When monoclinic CrFeNi3 in No. 12 is calculated with r2SCAN, the Fermi-level DOS projected onto Cr 3d orbitals (per eV per Cr atom) is 0.91, the Fermi-level DOS projected onto Fe 3d orbitals (per eV per Fe atom) is 0.40 and the Fermi-level DOS projected onto Ni 3d orbitals (per eV per Ni atom) is 0.78.

We ran HSE06 on monoclinic Cd2Ge2AsP3 in No. 5 and found that its calculated band-gap energy is 1.35 eV.

When trigonal Cs3Na2NpCl9 in No. 164 is calculated with r²SCAN+rVV10, the magnetic moment at the Np site is 2.85 μ_B.

We ran r2SCAN on orthorhombic Sc6RhIn5 in No. 65 and found that its mean imaginary dielectric constant ε₂ due to interband transitions at wavelengths of 800 to 2500 nm is 38.